DFT results

* TaSbO5 (I4mm): PBEsol (remark: without LO-TO splitting) highest phonon wavenumber at q = 0 (without LO–TO splitting) 994 cm^-1
* V6PtPd (Pm-3), +0.75% biaxial strain in the (001) plane: PBEsol atomic volume 14 Å³ per atom
* Mn3SSe2 (C2/m): PBE largest atomic spin magnetic moment 4.093 μ_B, harmonic mean of the directional hole effective masses 0.241 m_0
* CdZn3S3Se (Cm), +1.6% biaxial strain in the (001) plane: r2SCAN computed minimum vertical band gap 2.058 eV